DFT results

Task: estimate the r²SCAN+U result for Na3BiNi2O6 (C2/m).
Answer: density 6.02 g/cm³ and energy above competing phases -32 meV/atom

Task: estimate the r²SCAN+rVV10 result for CoRuWTe6 (P-1).
Answer: density 8.50 g/cm³, energy above competing phases 38 meV/atom, cohesive energy 4.10 eV/atom and states at Fermi level 0.18 per eV per atom

Q: What does r²SCAN give for Co2NiGa4 (I4/mmm)?
A: The density is 8.27 g/cm³, the energy above competing phases is 59 meV/atom, the cohesive energy is 3.86 eV/atom and the states at Fermi level is 0.43 per eV per atom.

Task: estimate the r²SCAN result for La2Ge2VN5 (P-1).
Answer: density 5.67 g/cm³, energy above competing phases 365 meV/atom and cohesive energy 5.14 eV/atom

Task: estimate the r²SCAN result for BaZn5O (Cmcm) (no spin).
Answer: density 6.76 g/cm³, cohesive energy 2.51 eV/atom and states at Fermi level 0.222 per eV per atom

Task: estimate the r²SCAN result for BaMoS3 (P21/m).
Answer: density 4.06 g/cm³, energy above competing phases 79 meV/atom and cohesive energy 4.78 eV/atom

Task: estimate the r²SCAN result for Ba2CuCoN2 (Pbcm).
Answer: density 5.83 g/cm³, energy above competing phases 26 meV/atom and cohesive energy 4.21 eV/atom

Q: What does r²SCAN give for CaAl5P3 (P21/m)?
A: The density is 2.43 g/cm³, the energy above competing phases is 64 meV/atom, the cohesive energy is 3.97 eV/atom and the states at Fermi level is 0.13 per eV per atom.

Q: What does r²SCAN give for Co2NiB2 (Cmmm)?
A: The density is 7.83 g/cm³, the energy above competing phases is 125 meV/atom, the cohesive energy is 5.43 eV/atom and the states at Fermi level is 0.48 per eV per atom.

Task: estimate the r²SCAN+rVV10 result for ScHf(CN2)2N (Cc).
Answer: density 5.25 g/cm³, energy above competing phases 178 meV/atom and cohesive energy 6.48 eV/atom

Task: estimate the r²SCAN result for BaCaS2 (P63/mmc).
Answer: density 3.54 g/cm³, energy above competing phases 229 meV/atom and cohesive energy 4.72 eV/atom

Task: estimate the r²SCAN+rVV10 result for ScAlSiO5 (P-1).
Answer: density 3.62 g/cm³, energy above competing phases 48 meV/atom and cohesive energy 6.78 eV/atom